Calculated properties

Calculations on MnCu5 (space group Amm2) with r²SCAN (remark: not the ground state) yield a formation energy of 0.0 eV atom⁻¹.
Calculations on thortveitite-type zinc pyrovanadate with r²SCAN yield a formation energy of -2.2 eV atom⁻¹.
Calculations on RuCo2NiGe2 (space group P3m1) with PBEsol yield a formation energy of -0.2 eV atom⁻¹.
With r²SCAN, we obtain for Pt2Ni2Ru3Rh (space group I4mm) a formation energy of 0.0 eV atom⁻¹.